the reaction CCCHCHCC* → CCHCHCC* + C* on Al/Ni-terminated NiAl(110) / r²SCAN+rVV10//rev-vdW-DF2 (remark: the same calculation in rev-vdW-DF2 missed its lab check) / forward barrier E_a,fwd, referenced to the adsorbed reactant 1.88 eV